Computed values

compound & symmetry & system & theory & result \\
\hline
wurtzite-derived zinc silicon nitride & - & Ru substitutional on Zn ($\mathrm{Ru_{Zn}}$), 12.5% Ru & GGA-PBEsol & computed gap between filled and empty levels 0.514 eV \\
m-lanthanum orthoniobate & - & Ga substitutional on Nb ($\mathrm{Ga_{Nb}}$), 1 in 4 & DD-RSH-CAM & computed gap between filled and empty levels 3.807 eV; net spin moment of the cell 2 μB; largest spin moment on one atom 0.833 μB \\
CdHg$_2$S$_2$Se & Cmc2$_1$ & As substitutional on Se ($\mathrm{As_{Se}}$), 1 in 6 & PBEsol+D3(BJ) & computed gap between filled and empty levels 0.000 eV \\
Hf$_3$ZrSe$_5$Te$_3$ & Cm & P substitutional on Se ($\mathrm{P_{Se}}$) (site 5 of 5), 20% P & HSE06+D3(BJ) & computed gap between filled and empty levels 0.000 eV \\